Computed values

A Ga atom (bonded to 4 O; 3.02 Å from the defect) at an O vacancy (charge +2; the missing O was bonded to 2 In and 1 Ga; nearest metals In at 2.0 Å, In at 2.4 Å, Ga at 2.6 Å, Ga at 3.0 Å and Ga at 3.4 Å) in amorphous In-Ga-Zn oxide (In:Ga:Zn = 3:2:1) was studied in HSE06 on r²SCAN geometries (remark: such values missed their lab check; a learned potential made the glass), where its quadrupole coupling C_Q of ⁷¹Ga equals -12.6 MHz.
A surface Si atom (bonded to 2 Si, and to O of the adsorbate; 0.6 Å below the adsorbate-free surface's top heavy atom) beside reacted MoO2Cl2 (split into ClMoO2 (on Ge and Si) and Cl (on Si)) on clean Si$_{0.5}$Ge$_{0.5}$(100)-p(2×2) with buckled dimers (θ = 0.82 nm⁻²) was studied in PBEsol ΔSCF on r²SCAN+rVV10 geometries (remark: its lab check passed, but had no case like this; one random arrangement of the alloy; other products may be lower), where its core-level Si 2p3/2 binding energy (from the vacuum level of the adsorbate-free surface, calibrated to one measured line) equals 105.22 eV and its core-level Si 2p3/2 binding-energy shift (relative to the substrate's own line) equals 0.93 eV.
V$_{\mathrm{Si}}$ in alpha-quartz O$_2$Si [P3$_2$21] (net magnetization 0 μB (q = 0), 1 μB (q = -1), metastable geometry for q = 0) was studied in HISS (remark: may be a broken-symmetry spin state; one charge is never the lowest (negative U)), where its mass-weighted displacement ΔQ between the charge states (0/-1) equals 7.97 amu^½ Å and its largest displacement of an atom between the charge states (0/-1) equals 0.62 Å.
Within DD-PBE0, interstitial O in amorphous InGaZnO4 of low density (4.75 g/cm³) (at a site where it rests at charge 0 as a peroxide ion, with O bonded to Zn at 1.92 Å, In at 2.20 Å, and O bonded to In at 2.14 Å, In at 2.31 Å) (remark: a learned potential made the glass; not checked against measurements, and a related check on crystals missed; one site in one model; includes a lasting rearrangement of the glass) is found to have a transition level below conduction band (0/-2) of 1.33 eV and a transition level above valence band (0/-2) of 2.99 eV.
N$_2$O on a free-standing graphene monolayer (not dissociated, surface concentration 0.77E14 cm-2) was studied in r²SCAN+rVV10, where its deformation energy of the surface equals 0.00 eV, its deformation energy of the adsorbate equals 0.00 eV, its interaction energy of the deformed adsorbate and surface equals -0.19 eV, its nonlocal dispersion term of the adsorption energy equals -0.11 eV, its zero-point energy change on adsorption equals 0.01 eV and its highest harmonic wavenumber of the adsorbate equals 2337 cm-1.
the tetragonal polymorph of ZrO$_2$ (P42/nmc) with silicon replacing 6.25% of the host cations (Zr$_{30}$Si$_2$O$_{64}$ SQS supercell, one configuration, matched to the polar phase's (111) plane at +1% biaxial strain, own lowest-energy orientation) was studied in LDA (remark: the same calculation in r2SCAN+rVV10 missed its lab check; the polar phase is strongly distorted; the tetragonal cell is distorted, and is tetragonal only on average), where its energy relative to the polar Pca21 film equals -39.5 meV per formula unit.
interstitial nitrogen in an amorphous HfO$_2$ stack between TiN(001) electrodes, enriched by 5.2 O per nm² (separation of 1.2 Å from the electrode's top atomic plane facing interface 1, areal concentration 8.6×10¹³ cm⁻²) was studied in r2SCAN (remark: one site in one model; includes another atom's leaving its site), where its number of Bader electrons that the electrode gains from the defect equals -1.26, its length of the N atom's shortest bond, to N equals 1.38 Å and its Bader charge of the N atom equals -0.92 e.
Within HSE06, Si on Ge's site next to interstitial H in diamond-cubic Ge [Fd-3m] (at the measured lattice, charge +1, C3v symmetry, local vibrational mode: the 2nd highest of 4, 2-fold degenerate) is found to have a harmonic wavenumber (64-site cell, one k-point) of 417 cm-1.